Computed values

Within r2SCAN+rVV10, wz-ZnS with a cation-site Mg concentration of 25% (cell and ions relaxed to zero stress, one Zn₃₆Mg₁₂S₄₈ SQS cell, single ferroelectric domain) (remark: not checked against measurements) is found to have a stiffness coefficient C11 of 117 GPa, a stiffness coefficient C12 of 59 GPa, a stiffness coefficient C13 of 48 GPa, a stiffness coefficient C33 of 134 GPa and a stiffness coefficient C44 of 25 GPa.